Simulation summary

Formula  Case  Method  Remark  Average ICOHP of the intact Cu–Cu back bonds before surface modification, for a lifted surface Cu that binds 3 added S [eV]  Post-modification mean ICOHP of intact back-bonds to Cu, for lifted surface Cu bonded to 3 added S [eV]
bare Cu(110) following sulfur adsorption, 16.7 × 10¹⁴ cm⁻² S added  periodic surface cell, 0.72 nm² in area  r²SCAN+rVV10  a rebuilt layer, which a real surface needn't reach; from a provisional projection  -0.92  -0.43